Relaxed structures from a DFT study of pyridine adsorbed on Ge(110), with one H on each top Ge atom

They can include metastable forms and reference structures, such as a clean host or a free molecule. Learned potentials proposed many of the starting structures, and made any amorphous part.

A slab (C5Ge60H29N), relaxed in r2SCAN+rVV10 with the first 24 atoms held:
95
Lattice="11.9997 0 0 0 11.3135 0 0 0 31" pbc="T T F"
H 2 0.518 5
H 6 0.518 5
H 10 0.518 5
H 0 3.724 5
H 4 3.724 5
H 8 3.724 5
H 2 6.175 5
H 6 6.175 5
H 10 6.175 5
H 0 9.381 5
H 4 9.381 5
H 8 9.381 5
Ge 2 1.414 6.253
Ge 6 1.414 6.253
Ge 10 1.414 6.253
Ge 0 2.828 6.253
Ge 4 2.828 6.253
Ge 8 2.828 6.253
Ge 2 7.071 6.253
Ge 6 7.071 6.253
Ge 10 7.071 6.253
Ge 0 8.485 6.253
Ge 4 8.485 6.253
Ge 8 8.485 6.253
Ge 2.001 -0.001 8.233
Ge 6 0 8.233
Ge 10.001 -0.001 8.234
Ge 0.002 4.242 8.233
Ge 4 4.242 8.234
Ge 8 4.242 8.234
Ge 2.001 5.656 8.234
Ge 6 5.656 8.234
Ge 10 5.653 8.225
Ge 0.002 9.901 8.232
Ge 4.001 9.899 8.234
Ge 7.999 9.901 8.233
Ge 2.001 1.41 10.227
Ge 6 1.412 10.227
Ge 10.002 1.411 10.229
Ge 0.003 2.827 10.226
Ge 4 2.828 10.228
Ge 8.001 2.826 10.227
Ge 2 7.071 10.227
Ge 6 7.071 10.228
Ge 10.001 7.073 10.206
Ge 0.001 8.486 10.222
Ge 4 8.487 10.228
Ge 8 8.487 10.225
Ge 0 4.249 12.213
Ge 3.998 4.246 12.22
Ge 8.005 4.248 12.215
Ge 2 5.664 12.226
Ge 6.001 5.656 12.222
Ge 10.002 5.665 12.193
Ge 0 9.881 12.227
Ge 4 9.897 12.225
Ge 8.002 9.896 12.224
Ge 1.995 11.306 12.22
Ge 6.002 11.311 12.221
Ge 10.006 11.306 12.22
Ge 1.997 1.428 14.188
Ge 6.003 1.434 14.19
Ge 10.002 1.429 14.189
Ge 0 2.818 14.185
Ge 3.998 2.812 14.189
Ge 8.005 2.818 14.189
Ge 1.998 7.084 14.21
Ge 6.001 7.085 14.196
Ge 10.003 7.07 14.173
Ge 3.999 8.467 14.199
Ge 8.008 8.458 14.194
Ge 11.997 8.462 14.214
H 1.993 0.538 15.447
H 6.007 0.541 15.447
H 10.003 0.539 15.449
H 3.997 3.705 15.446
H 8.011 3.712 15.447
H 11.997 3.713 15.441
H 9.98 6.101 15.364
H 2.015 6.172 15.45
H 6.004 6.186 15.45
H 4.006 9.368 15.45
H 11.987 9.392 15.438
H 8.017 9.354 15.45
H 0.547 5.407 17.496
N 11.594 7.23 17.506
H 10.454 8.942 17.553
C 11.595 5.905 17.658
C 10.435 7.864 17.692
C 10.465 5.168 17.994
C 9.25 7.221 18.031
H 10.527 4.091 18.093
C 9.266 5.841 18.182
H 8.34 7.792 18.166
H 8.361 5.301 18.433

A slab (C5Ge60H29N), relaxed in r2SCAN+rVV10 with the first 24 atoms held:
95
Lattice="11.9997 0 0 0 11.3135 0 0 0 31" pbc="T T F"
H 2 0.518 5
H 6 0.518 5
H 10 0.518 5
H 0 3.724 5
H 4 3.724 5
H 8 3.724 5
H 2 6.175 5
H 6 6.175 5
H 10 6.175 5
H 0 9.381 5
H 4 9.381 5
H 8 9.381 5
Ge 2 1.414 6.253
Ge 6 1.414 6.253
Ge 10 1.414 6.253
Ge 0 2.828 6.253
Ge 4 2.828 6.253
Ge 8 2.828 6.253
Ge 2 7.071 6.253
Ge 6 7.071 6.253
Ge 10 7.071 6.253
Ge 0 8.485 6.253
Ge 4 8.485 6.253
Ge 8 8.485 6.253
Ge 2.001 0 8.233
Ge 5.999 0 8.234
Ge 9.998 0 8.234
Ge 0 4.243 8.234
Ge 4 4.242 8.233
Ge 7.998 4.242 8.233
Ge 2.001 5.654 8.232
Ge 5.999 5.656 8.234
Ge 9.998 5.654 8.232
Ge -0.001 9.903 8.226
Ge 4 9.899 8.235
Ge 7.999 9.9 8.234
Ge 2.001 1.414 10.226
Ge 5.997 1.413 10.228
Ge 9.998 1.416 10.226
Ge 0 2.83 10.228
Ge 3.999 2.832 10.228
Ge 7.997 2.829 10.227
Ge 2 7.068 10.223
Ge 5.999 7.069 10.228
Ge 9.999 7.068 10.223
Ge 0 8.482 10.206
Ge 3.999 8.484 10.228
Ge 7.999 8.484 10.227
Ge 0.003 4.248 12.22
Ge 3.993 4.249 12.222
Ge 7.999 4.244 12.221
Ge 1.998 5.672 12.23
Ge 5.997 5.658 12.226
Ge 9.999 5.657 12.22
Ge 0 9.889 12.193
Ge 3.997 9.891 12.227
Ge 7.999 9.899 12.221
Ge 1.997 11.306 12.213
Ge 5.996 11.308 12.221
Ge 10.003 11.307 12.214
Ge 1.997 1.422 14.187
Ge 5.997 1.428 14.19
Ge 10.003 1.422 14.188
Ge 0 2.811 14.189
Ge 3.996 2.811 14.19
Ge 8.002 2.807 14.189
Ge 1.991 7.094 14.214
Ge 5.995 7.089 14.2
Ge 10.005 7.093 14.188
Ge 3.993 8.472 14.21
Ge 7.999 8.47 14.196
Ge 11.997 8.484 14.173
H 1.994 0.525 15.442
H 5.997 0.535 15.447
H 10.006 0.526 15.445
H 0 3.702 15.449
H 3.991 3.702 15.448
H 8.006 3.7 15.446
H 1.981 6.174 15.446
H 10.013 6.191 15.44
H 8.005 9.369 15.45
H 11.977 9.452 15.362
H 6.004 6.189 15.451
H 4.003 9.38 15.454
H 0.269 6.601 17.531
N 1.368 8.339 17.602
C 0.212 7.676 17.675
H 2.273 10.184 17.698
C 1.322 9.663 17.764
C 10.985 8.288 17.908
H 10.08 7.695 17.954
C 0.148 10.37 17.997
H 0.174 0.134 18.11
C 10.953 9.666 18.071
H 10.016 10.182 18.243

A slab (C5Ge60H29N), relaxed in r2SCAN+rVV10 with the first 24 atoms held:
95
Lattice="11.9997 0 0 0 11.3135 0 0 0 31" pbc="T T F"
H 2 0.518 5
H 6 0.518 5
H 10 0.518 5
H 0 3.724 5
H 4 3.724 5
H 8 3.724 5
H 2 6.175 5
H 6 6.175 5
H 10 6.175 5
H 0 9.381 5
H 4 9.381 5
H 8 9.381 5
Ge 2 1.414 6.253
Ge 6 1.414 6.253
Ge 10 1.414 6.253
Ge 0 2.828 6.253
Ge 4 2.828 6.253
Ge 8 2.828 6.253
Ge 2 7.071 6.253
Ge 6 7.071 6.253
Ge 10 7.071 6.253
Ge 0 8.485 6.253
Ge 4 8.485 6.253
Ge 8 8.485 6.253
Ge 2 0 8.234
Ge 0 4.243 8.234
Ge 3.999 4.243 8.234
Ge 8 4.246 8.225
Ge 2 5.657 8.234
Ge 5.999 5.657 8.233
Ge 10.001 5.657 8.233
Ge 0.001 9.899 8.233
Ge 3.999 9.899 8.233
Ge 8 9.9 8.234
Ge 5.999 11.311 8.232
Ge 10.001 11.311 8.233
Ge 2 1.412 10.228
Ge 6 1.411 10.223
Ge 9.999 1.411 10.225
Ge -0.001 2.828 10.227
Ge 4 2.828 10.227
Ge 8 2.826 10.206
Ge 2 7.07 10.228
Ge 5.999 7.072 10.225
Ge 10.001 7.072 10.226
Ge 0 8.488 10.227
Ge 3.999 8.488 10.227
Ge 8 8.487 10.228
Ge 1.999 0 12.224
Ge 6.001 0.005 12.222
Ge 9.998 0.006 12.226
Ge 4.002 4.242 12.222
Ge 7.999 4.233 12.193
Ge 11.998 4.242 12.221
Ge 2 5.654 12.22
Ge 6.004 5.652 12.214
Ge 9.995 5.652 12.214
Ge 4.002 9.902 12.221
Ge 7.999 9.901 12.223
Ge 11.996 9.902 12.222
Ge 1.999 1.433 14.196
Ge 6.009 1.434 14.197
Ge 9.99 1.436 14.201
Ge 4.005 2.812 14.196
Ge 7.999 2.827 14.172
Ge 11.994 2.813 14.196
Ge 2 7.086 14.19
Ge 6.003 7.079 14.189
Ge 9.995 7.079 14.189
Ge 4.003 8.466 14.19
Ge 7.999 8.469 14.195
Ge 11.995 8.465 14.19
H 1.999 0.535 15.45
H 6.02 0.53 15.443
H 4.003 3.713 15.449
H 11.998 3.715 15.449
H 7.996 3.794 15.363
H 2 6.19 15.445
H 6.002 6.18 15.443
H 9.994 6.18 15.443
H 4.006 9.359 15.446
H 11.993 9.358 15.447
H 9.979 0.538 15.451
H 7.999 9.362 15.451
H 5.934 2.09 17.67
N 7.991 2.052 17.687
H 10.04 2.236 17.727
C 6.828 2.702 17.753
C 9.103 2.783 17.785
C 6.722 4.079 17.911
C 9.107 4.163 17.947
H 5.748 4.551 17.946
H 10.043 4.703 18.014
C 7.888 4.826 18.009
H 7.848 5.903 18.122

A slab (C5Ge60H29N), relaxed in r2SCAN+rVV10 with the first 24 atoms held:
95
Lattice="11.9997 0 0 0 11.3135 0 0 0 31" pbc="T T F"
H 2 0.518 5
H 6 0.518 5
H 10 0.518 5
H 0 3.724 5
H 4 3.724 5
H 8 3.724 5
H 2 6.175 5
H 6 6.175 5
H 10 6.175 5
H 0 9.381 5
H 4 9.381 5
H 8 9.381 5
Ge 2 1.414 6.253
Ge 6 1.414 6.253
Ge 10 1.414 6.253
Ge 0 2.828 6.253
Ge 4 2.828 6.253
Ge 8 2.828 6.253
Ge 2 7.071 6.253
Ge 6 7.071 6.253
Ge 10 7.071 6.253
Ge 0 8.485 6.253
Ge 4 8.485 6.253
Ge 8 8.485 6.253
Ge 2.001 0 8.234
Ge 0.001 4.243 8.234
Ge 4 4.242 8.234
Ge 8 4.246 8.226
Ge 2.001 5.656 8.234
Ge 5.999 5.657 8.233
Ge 10.001 5.657 8.233
Ge 0.002 9.9 8.233
Ge 3.999 9.899 8.233
Ge 8 9.9 8.234
Ge 5.999 11.311 8.233
Ge 10.001 11.311 8.232
Ge 2.001 1.412 10.228
Ge 6 1.411 10.225
Ge 10 1.411 10.223
Ge 0 2.827 10.227
Ge 4.001 2.828 10.228
Ge 8 2.826 10.207
Ge 2.001 7.07 10.227
Ge 5.999 7.072 10.226
Ge 10.002 7.072 10.225
Ge 0.001 8.488 10.227
Ge 4 8.488 10.227
Ge 8 8.487 10.228
Ge 6.003 0.003 12.224
Ge 9.999 0.001 12.22
Ge 4.003 4.244 12.221
Ge 8.001 4.239 12.19
Ge 11.998 4.244 12.22
Ge 2.001 5.655 12.221
Ge 6.004 5.656 12.216
Ge 9.997 5.656 12.215
Ge 4.004 9.9 12.224
Ge 8.001 9.897 12.226
Ge 11.998 9.899 12.223
Ge 2.001 11.312 12.224
Ge 2.001 1.432 14.195
Ge 6.01 1.441 14.194
Ge 9.992 1.438 14.189
Ge 4.003 2.816 14.196
Ge 8.002 2.834 14.168
Ge 11.998 2.815 14.195
Ge 2.001 7.086 14.192
Ge 6.005 7.075 14.196
Ge 9.997 7.075 14.196
Ge 4.006 8.463 14.192
Ge 8.001 8.463 14.199
Ge 11.995 8.464 14.192
H 6.021 0.542 15.447
H 9.982 0.535 15.439
H 11.996 3.713 15.449
H 8.005 3.792 15.364
H 2 6.188 15.445
H 6.005 6.175 15.446
H 9.998 6.175 15.446
H 4.006 9.359 15.447
H 11.995 9.36 15.446
H 2 0.536 15.45
H 4.003 3.713 15.451
H 8.001 9.362 15.452
H 8.111 0.942 17.817
C 8.12 2.026 17.841
H 10.27 2.213 17.766
C 9.317 2.728 17.81
C 9.273 4.117 17.83
H 10.193 4.694 17.8
H 5.973 2.243 17.917
C 6.933 2.744 17.894
C 6.998 4.133 17.913
N 8.141 4.821 17.881
H 6.087 4.724 17.952
